When MnCuTlS3 (P2_1/m) is calculated with DFT (r2SCAN), the Fermi-level density of states is 0.32 per eV per atom.

We ran DFT (r2SCAN) on Ga4Ir5Co (P4/mmm) and found that its Fermi-level density of states is 0.28 per eV per atom.

When ZnMg2Si2 (P-1) is calculated with DFT (r2SCAN), the Fermi-level density of states is 0.18 per eV per atom.

We ran DFT (r2SCAN) on ZnPt7Sr2P3 (I-4m2) and found that its Fermi-level density of states is 0.41 per eV per atom.

We ran DFT (r2SCAN) on Ga3IrSr3 (C2/m) and found that its Fermi-level density of states is 0.78 per eV per atom.

We ran r2SCAN+U on SnCrAlO6 (P4_2nm) and found that its Fermi-level density of states is 0.061 per eV per atom.

We ran DFT (r2SCAN) on ZnCu2La5 (I4/mcm) and found that its Fermi-level density of states is 0.96 per eV per atom.

When Zn4Au4Ag5 (I4/m) is calculated with DFT (r2SCAN), the Fermi-level density of states is 0.25 per eV per atom.

When Sn2Ni2Ba (P4/nmm) is calculated with DFT (r2SCAN), the Fermi-level density of states is 0.67 per eV per atom.

When MgGa (P4/mmm) is calculated with DFT (r2SCAN), the Fermi-level density of states is 0.31 per eV per atom.

We ran DFT (r2SCAN) on In2Zn2Y3 (C2/m) and found that its Fermi-level density of states is 0.61 per eV per atom.

We ran DFT (r2SCAN) on SnInPd6 (P4/mmm) and found that its Fermi-level density of states is 0.63 per eV per atom.